- amorphous HfO2 between W(110) electrodes, model's only W atom bonded to nine W and one O in the electrode in a stack: PBEsol on r2SCAN geometries (remark: atoms' shifts narrowly missed their lab check; one small model of the interface; the stack has a lower, rebuilt form) initial-state W 4f CLS vs. the electrode-interior average -0.05 eV